Computed values

* rock-salt Zn0.67Mg0.33O with 4.17% Ga substitution and 2.08% compensating cation vacancies (both per cation site), stress-free, one quasi-random Zn29Mg16Ga2O48 cell: r2SCAN+rVV10 effective coordination number of zinc 5.9, average bond length l_av of Zn 2.121 angstrom, effective coordination number of magnesium 5.9, average bond length l_av of Mg 2.100 angstrom, effective coordination number of gallium 5.8, average bond length l_av of Ga 2.007 angstrom